* K2PbZrSe4 (space group P2/m), neutral Se interstitial, 32-atom cell, from the pure elements: optB86b-vdW (remark: doubtful: it includes the strain energy of another functional's geometry) formation energy 1.09 eV
* Ti6CSb2 (space group Fm-3m), (111) surface, 4.8 Å film: r2SCAN meta-GGA ⟨d_NN⟩ 2.262 Å, film thickness (nucleus to nucleus) 2.967 Å, separation of the closest pair of atoms 2.058 Å
* tetragonal Sr2Pt4Ga3Sb (space group P-4m2), Sb(Ga)⁰ defect (4-fold site), supercell size: 30 atoms, reference: pure elements: DFT (PBEsol) formation energy 0.51 eV
* triclinic Ca3LaPt8 (space group P1), V(Pt)⁰ defect (site 4 of 4), 36-atom simulation cell: vdW-DF-cx density of states within about 0.4 eV of the Fermi energy 0.584 states/eV per atom
* triclinic La3PtSi3 (space group P-1), Pt(i)⁰ defect, supercell size: 28 atoms, reference: pure elements: r2SCAN meta-GGA formation energy 0.07 eV
* BaRh2Ge2 (space group I4/mmm), (101) surface, 7.9 Å film: r2SCAN meta-GGA WF 3.91 eV
* cubic NiSi2 (space group Fm-3m): PBEsol+DMFT largest paramagnetic-state d-shell local moment at long times 0.034 μ_B, largest instantaneous d-electron local moment 0.971 μ_B, effective mass enhancement 1.062
* hexagonal MoNi3(10-10) surface (space group P6_3/mmc), 13.0 Å thin film: HSE06 hybrid DFT WF 4.64 eV